First-principles data

Within PET-OMat-S+D3(BJ) (machine-learned potential), a neutral vacant titanium site (Va$_\text{Ti}$) in Zn$_2$TiO$_4$ (space group Imma) (28-atom cell, from the pure elements) is found to have an E$_f$ of 13.2 eV.
A neutral Sb interstitial in InGaAl2Sb4 (space group P-42m) (32-atom cell, from the pure elements) was studied in PET-OMat-S (machine-learned potential) (remark: doubtful: the cell, or its vacuum, may be too small for this result), where its E$_f$ equals 0.7 eV.
Neutral helium at an interstitial site (He$_\text{i}$) in MgTe (space group R-3m) (28-atom cell, Mg-rich) was studied in HSE06+D3(BJ) (remark: doubtful: it includes the strain energy of another functional's geometry), where its E$_f$ equals 0.3 eV.
A neutral sulfur-on-antimony antisite defect (S$_\text{Sb}$) in SbSBr (space group Pnma) (24-atom cell, from the pure elements) was studied in SevenNet-l3i5+D3(BJ) (machine-learned potential), where its E$_f$ equals 1.6 eV.
A neutral Ca vacancy (next to 10 Ca and 2 Y) in Ca8Y (space group I4/mmm) (27-atom cell, Ca-rich) was studied in DFT (PBEsol), where its E$_f$ equals 1.3 eV.
The neutral calcium self-interstitial (Ca$_\text{i}$) in CaFe$_4$Sb$_{12}$ skutterudite (34-atom cell, from the pure elements) was studied in DFT (r2SCAN) (remark: doubtful), where its E$_f$ equals -0.1 eV.
The neutral palladium self-interstitial (Pd$_\text{i}$) in LaPd$_6$Bi (space group P4/mmm) (32-atom cell, from the pure elements) was studied in optB88-vdW (remark: doubtful: it includes the strain energy of another functional's geometry), where its E$_f$ equals 1.1 eV.
Neutral oxygen at an interstitial site (O$_\text{i}$) in Mo$_2$STe$_3$ (space group P3m1) (24-atom cell, from the pure elements) was studied in hybrid DFT (HSE06) (remark: doubtful: it includes the strain energy of another functional's geometry), where its E$_f$ equals 0.8 eV.
A neutral vacant tellurium site (Va$_\text{Te}$) (site 3 of 4) in Pt$_5$PdTe$_{12}$ (space group C2/m) (36-atom cell, from the pure elements) was studied in PET-MAD-S 1.6 (machine-learned potential) (remark: doubtful: it includes the strain energy of another functional's geometry), where its E$_f$ equals 1.6 eV.
A neutral Ge vacancy (4-fold site) in TiCoGe2 (space group P4/nmm) (32-atom cell, from the pure elements) was studied in hybrid DFT (HSE06) (remark: doubtful: it includes the strain energy of another functional's geometry), where its E$_f$ equals 3.1 eV.
A neutral vacant indium site (Va$_\text{In}$) (site 2 of 4) in In$_6$N$_2$P$_3$As (space group Cm) (36-atom cell, from the pure elements) was studied in DFT (LDA) (remark: doubtful: it includes the strain energy of another functional's geometry), where its E$_f$ equals 2.6 eV.
Within DFT (PBEsol), a neutral vacant bismuth site (Va$_\text{Bi}$) in Pd$_3$Bi$_2$S$_2$ (space group I2$_1$3) (28-atom cell, from the pure elements) is found to have an E$_f$ of 1.2 eV.